DFT results

At the DFT (PBEsol) level, a sheet of SnSiS2Se2 shows a heat of formation of -0.38 eV atom⁻¹.